Simulation summary

crystal  space group  case  functional  remark  result
RbAgF2  R-3m  (10-10) surface, 5.9 Å film  hybrid DFT (HSE06)  -  calculated E_gap 2.98 eV
Rh3CoGa4 intermetallic  #123  (110) face, thickness t = 6.3 Å  hybrid DFT (HSE06)  doubtful: the k-mesh, or the interpolation on it, may be too coarse  work function φ 4.65 eV